product complex of the gas-phase ligand exchange Ir(Me-amd)(CO)2 + Al(CH3)3 → Ir(CH3)(CO)2 + Al(Me-amd)(CH3)2, singlet; Me-amd: N,N'-dimethylacetamidinate / ωB97X-D3(BJ) / entropy change from the isolated reactants at 298 K and 1 bar -203.9 J/(mol K) / length of the additional Ir-Al bond between the two reactants 2.48 angstrom / Mayer bond order (MBO) of the additional Ir–Al bond linking the reactants 0.62 / sum of Hirshfeld atomic charges Σq over the fragment from reactant 1 0.22 e
addition MoOCl4(g) + HF(g) → Mo(OH)Cl4F(g) / transition-state theory with Eckart tunneling on r²SCAN-D4//ωB97X-D3(BJ) (remark: not checked against measurements; may be far slower at low pressure) / log10 rate constant (cm3 molecule-1 s-1, 100 °C, high-P limit) -24.0 / log10 rate constant (cm3 molecule-1 s-1, 200 °C, high-P limit) -21.7 / log10 rate constant (cm3 molecule-1 s-1, 300 °C, high-P limit) -20.2 / log10 rate constant (cm3 molecule-1 s-1, 400 °C, high-P limit) -19.1
ZnGaInO4 [P2/m], magnesium substituting for zinc complexed with lithium substituting for zinc, Ga and Zn ordered in rows, charge 0, spin 1/2, about C1 symmetry, nucleus: In with 6 O at 2.14 to 2.26 Å, 3.11 Å from the atom with the most spin / r²SCAN on HSE06 geometries (remark: the isotropic part lacks core polarization) / indium-115 isotropic HFC constant -14.9 MHz / axial hyperfine parameter b for indium-115 (with A∥ = a + 2b) -0.43 MHz
solid Cr(C20H30Si) (C20H30Si has SMILES Cc1c(C)c(C)[c-]([Si](C)(C)[c-]2c(C)c(C)c(C)c2C)c1C), molecular crystal, space group P-1, 4 formula units per primitive cell / rev-vdW-DF2 / mean r(Cr–C) 2.159 angstrom / shortest intermolecular carbon–hydrogen contact distance 2.63 angstrom / min. intermol. H-H dist. 2.17 angstrom / shortest intermolecular silicon–hydrogen contact distance 3.22 angstrom
wurtzite MgO with 8 Zn for Mg in 16 formula units, one quasi-random cell, stress-free, space group P1 / r²SCAN+rVV10 (remark: not checked against measurements; the wurtzite cell's phonons weren't tested) / length of the shortest cell axis 3.247 angstrom / length of the intermediate cell axis 3.247 angstrom / largest lattice constant 5.135 angstrom / formula unit volume V_fu 23.44 Å3 / largest displacement magnitude u_max from ideal positions 0.04 angstrom
α-cristobalite SiO2(101) with 4.9 single silanols per nm², band of the symmetric C-H stretch of CH2 bonded to C and Zn (one mode per cell) at the reacting site after the step O-SiMe3* + ZnEt2 → O-ZnEt* + SiMe3Et (earlier: SiMe3(NMe2) binds at O-H and loses NMe2 as HNMe2), 1.6 nm² cell / DFT-PBEsol (remark: not checked against measurements; the product may have lower forms; rough, from few k-points) / in-plane infrared intensity I_x + I_y per cell 17 km/mol
O vacancy with added H and F near the interface of SiO2 on Si0.75Ge0.25(001) strained to Si, 0.3 Å into the Si0.75Ge0.25 from interface 1 / HISS (remark: one site in one model; not checked against measurements) / passivation energy relative to molecular H2 and F2, E_F at Si0.75Ge0.25 mid-gap, negative when exothermic -4.71 eV / passivation reaction energy (negative if exothermic) from HF (Fermi level at mid-gap of Si0.75Ge0.25) -1.67 eV
H-covered Ge(001)-2×1, reaction GaCH3(g) + H* → GaH(CH3)* (insertion in a surface bond) at a surface Ge atom, 2.56 nm² cell / ωB97M-V//r²SCAN+rVV10 (remark: not checked against measurements) / E_ads of the unreacted molecule (negative = bound) -0.28 eV / overall reaction energy, from the separated reactants to the product -1.25 eV
SiMe3(NHSiMe3) adsorbed on Si(100)-(2×1), with one F on each dimer atom, coverage 0.85 per nm², intact / rev-vdW-DF2//r²SCAN+rVV10 (remark: not checked against measurements) / adsorbate binding energy E_b (more negative = stronger binding) -0.42 eV
a-In–Ga–Zn–O with cation ratio In:Ga:Zn = 5:1:6, In atom (bonded to 6 O; 3.68 Å from the defect) at an O vacancy holding one H (charge +1; as H on metal; the missing O was bonded to 1 In and 2 Zn; nearest metals Zn at 1.9 Å, Zn at 2.0 Å, In at 2.3 Å, Zn at 2.8 Å and Zn at 3.1 Å) / LAK on r²SCAN geometries (remark: such values missed their lab check, which had only other elements; a learned potential made the glass; includes a lasting rearrangement of the glass) / quadrupole coupling constant C_Q of ¹¹⁵In -82 MHz
adsorbed NiCl2 on Al-terminated Ni2Al3(10-11) / optB88-vdW//rev-vdW-DF2 (remark: the same calculation in rev-vdW-DF2 missed its lab check on binding energies) / harmonic ΔG_ads at 200 °C, 10 Pa -4.27 eV / harmonic ΔG_ads at 300 °C, 10 Pa -4.01 eV / harmonic ΔG_ads at 400 °C, 10 Pa -3.75 eV
reaction Al(CH3CH(CH2)CH3)3(g) + Ru(EtCp)2(g) → RuAl(s) + 3 CH3C(CH2)CH3(g) + 14/3 CH3CCH(g) + 7/6 H2(g) / optB88-vdW//rev-vdW-DF2 (remark: this method missed its lab check, putting depositions too far uphill) / ΔE_rxn (electronic) 9.07 eV / Gibbs free energy change at 200 °C for gaseous reactants and products each at 1 bar 2.64 eV / Gibbs free energy change at 300 °C for gaseous reactants and products each at 1 bar 1.46 eV / Gibbs free energy change at 400 °C for gaseous reactants and products each at 1 bar 0.29 eV